DFT (LDA) run on LaYAl2O6 [R32], Pb substituting for Al, 1 in 8 finished: energy of substitution = 9.34 eV
SevenNet-l3i5 (machine-learned potential) run on C15 Co2Ta [Fd-3m, cubic], Pt substituting for Co, 1 of 16 replaced finished: energy of substitution = -0.33 eV